* hafnium disulfide (HfS2) (P-3m1, trigonal), 1T, uniaxial stress, tensile along [2-1-10], other stress components fully relaxed: r2SCAN+rVV10 (remark: past the first instability in r2SCAN+rVV10) deformation energy ΔE at 25.6% strain in tension 410.3 meV per atom
* solid Fe(C13H12O) (C13H12O has SMILES [O-]C(CC[c-]1cccc1)=C1C=CC=C1), molecular crystal, SG P21/c, 4 f.u./primitive cell: rev-vdW-DF2 volumetric mass density 1.682 g/cc, unique-axis length 7.286 angstrom